DFT results

formula	symmetry	case	theory	result
orthorhombic Hf2AlSi2	Immm	-	optB88-vdW	density of states within about 0.4 eV of the Fermi energy 0.412 states/eV per atom
ZrTaV2Ge2	P4mm	neutral Ge vacancy (next to 4 Ta, 4 V and 1 Zr), 24-atom cell, from the pure elements	PBEsol	defect formation energy 4.03 eV